Computed values

At the DFT (PBEsol) level, CaZrHf2O7 (C2) (+2% biaxial strain in the (001) plane, other dimensions held) shows a theoretical band gap of 4.41 eV. At the hybrid DFT (HSE06) level, NH4At (Imm2) shows a theoretical band gap of 3.89 eV.